| Formula | System | Functional | Remark | Result |
|---|---|---|---|---|
| hydroxylated ZrO2(-111) in the monoclinic phase, with 4.5 bridging OH/nm² | HfI4 adsorbed, slab cell with a surface area of 1.33 nm² | transition-state theory on optB88-vdW//r2SCAN+rVV10 | not checked against measurements; includes a rearrangement of the surface | Arrhenius Ea for molecular desorption at 250 °C 2.85 eV; log10 of the rate constant for non-dissociative desorption in s⁻¹ at 150 °C -16.2; log10 of the rate constant for non-dissociative desorption in s⁻¹ at 250 °C -9.6; log10 of the rate constant for non-dissociative desorption in s⁻¹ at 350 °C -5.3; log10 of the rate constant for non-dissociative desorption in s⁻¹ at 450 °C -2.1 |
| diamond cubic silicon | H–C complex (H_i–C_i), ground-state structure at each charge state q | hybrid DFT (HSE06) | a charge isn't stable at this strain | strain-induced change in formation energy of the defect in charge state -1 with the Fermi level at the valence band maximum, most favourable orientation, (001) biaxial strain of +2% -462 meV |
| the reaction Zn(C2H5)2* + MoF6* → Zn(C2H5)2F* + MoF5* on Mo(110) | - | optB88-vdW//rev-vdW-DF2 | the same calculation in rev-vdW-DF2 missed its lab check; an adsorbed state has a lower form, perhaps behind a barrier; the path may rise further; only an estimate, as no saddle converged; further bonds break past the saddle | barrier height from the separately adsorbed reactants 0.07 eV |
| reaction TiH(N(CH3)2)2Cl* + H* → Ti(N(CH3)2)2Cl* + H2* on Al-terminated Al3Ti(110) | - | r2SCAN+rVV10//rev-vdW-DF2 | this method puts whole depositions too far uphill | ΔrE for separately adsorbed species 0.61 eV |
| aqueous cleavage of the Si-O bond of Si(CH3)-O at a corner of the cage Si4O6, whose other corners bear H (a cluster model of a low-k organosilicate) by water (helped by H3PO4) | microsolvated by 3 additional H2O, c(etchant) = 1 mol/L, direct path without an adduct | r2SCAN-D4/SMD//B3LYP-D4 | this method missed its lab check | ΔG‡ at 25 °C (maximum rise in G from the reactants or any prior minimum) 67.3 kJ/mol; log10 of the Eyring rate constant per bond (s⁻¹) at 25 °C and 1 M etchant 1.0 |
| single gas-phase pair of neutral Zn and Ru atoms | lowest electronic state found, positive when Ru carries the partial positive charge | scalar-relativistic r2SCAN | - | dipole at 1.3 Å internuclear separation 2.90 D; dipole at 1.4 Å internuclear separation 2.45 D; dipole at 1.5 Å internuclear separation 1.91 D; dipole at 1.6 Å internuclear separation 1.67 D; dipole at 1.8 Å internuclear separation 1.25 D; dipole at 2 Å internuclear separation 0.97 D |
| NbCl* + H* → Nb* + HCl* on an Si-terminated NbSi2(10-12) slab | - | rev-vdW-DF2 | - | TS Nb···Cl distance (bond cleavage) 4.26 Å; Cl-H separation at the saddle point for the nascent bond 1.53 Å; magnitude of the imaginary frequency at the transition state in the rigid-slab approximation 660 cm^-1; Bader charge on the adsorbate in the transition state (net) 0.33 e; ΔE_ZPE‡ for the forward reaction -0.10 eV |
| product complex of the gas-phase reaction HfCpCl3 + Si(CH3)(OSiH3)3 → Hf(CH3)Cl3 + Si(OSiH3)3(cyclo[CHCHCHCHCH]) | singlet; second reactant: a molecular model of a methyl; surface modeled: a low-k organosilicate | PW6B95-D3(BJ)//ωB97X-D3(BJ) | not checked against measurements | relative enthalpy ΔH at 298 K (isolated reactants taken as zero) 132.0 kJ/mol |
| TiN(001)/a-ZrO2/TiN(001) MIM structure | O atom (bonded to 3 Zr at 2.06 to 2.21 Å; 4.3 Å into the amorphous ZrO2 from the electrode's outer plane) in a stack | PBEsol ΔSCF on r2SCAN geometries | atoms' shifts narrowly missed their lab check; one small model of the interface; the stack has a lower, rebuilt form; the oxide's binding energies are probably too high | Fermi-level-referenced O 1s binding energy (calibrated with one measured line) 530.95 eV |
| formation of CH3* and adsorbed atomic carbon from CH3C* on silicon-terminated PtSi(011) in the b < a < c cell setting | - | RPBE//rev-vdW-DF2 | the surface itself rearranges | forward activation barrier from the adsorbed reactant 2.64 eV |
| reaction Al(CH3)2* → Al(CH3)* + CH3* on Al/Ni-terminated NiAl(110) precovered with 6.4 CH per nm² | lateral cell area: 0.94 nm² | rev-vdW-DF2 | the layer has a lower arrangement that the search missed | TS Al···C distance (bond cleavage) 2.72 Å; magnitude of the imaginary frequency at the transition state in the rigid-slab approximation 68 cm^-1; Bader charge on the adsorbate in the transition state (net) 0.50 e; ΔE_ZPE‡ for the forward reaction 0.00 eV |
| gas-phase ion-pair formation e⁻ + Cu(CO)2 → Cu(CO)⁻ (as loosely held pieces) + CO⁺ + e⁻ | - | CCSD(T)//ωB97X-D3(BJ) | not checked against measurements; a ground state's spin is unsure | reaction threshold energy from thermochemistry at 0 K 14.31 eV |
| Zn_3 cluster on the clean Ti-terminated TiN(111) surface | most stable horizontal arrangement | DFT-PBEsol | the slab's magnetism may be an artefact | shortest intracluster Zn–Zn distance 2.83 Å; d_min(Ti_surf) 2.53 Å; sum of the Bader charges of the cluster atoms -1.47 e; Hirshfeld net spin population N↑ − N↓ of the cluster 0.0 μ_B; E_adh, frozen free-cluster reference (positive = bound) 5.68 eV |
| the gas-phase dissociative electron attachment e⁻ + SiF2ClI → SiF2Cl⁻ + I | - | PBE0-D3(BJ)//ωB97X-D3(BJ) | not checked against measurements | reaction threshold energy from thermochemistry at 0 K 0.73 eV |
| hafnon (hafnium silicate) | P incorporated on the Si sublattice, charge -2, spin 1/2, about C1 symmetry, nucleus: P with 3 O at 1.66 to 1.80 Å and 1 Si at 2.44 Å, part of the defect and with the most spin | PBEsol on HSE06 geometries | this charge is never the stable one | Voronoi spin population of the atom 0.462 electrons |
| HF-induced splitting of SiH3-SnH3 (SiGeSn model cluster) at its Si–Sn bond under aqueous conditions | extra explicit waters: 3, etchant: 1 M, mechanism: associative | PBE0-D3(BJ)/SMD//B3LYP-D4 | this method missed its lab check | ΔG of the reactant complex vs. separated reactants (25 °C) 29.0 kJ/mol; ΔG(separated reactants → TS1) for Si-F formation with 2 H transfers at 25 °C 63.9 kJ/mol; ΔG for forming the first intermediate, an adduct, from the separate reactants at 25 °C 64.4 kJ/mol; relative free energy of the bond-cleaved second intermediate bearing a new group on its center (25 °C, sum of isolated reactants set to zero) 66.8 kJ/mol; relative free energy of TS3 (2 H transfers, 25 °C, isolated reactants = 0) 71.8 kJ/mol; ΔG(separated reactants → product complex) at 25 °C -18.0 kJ/mol |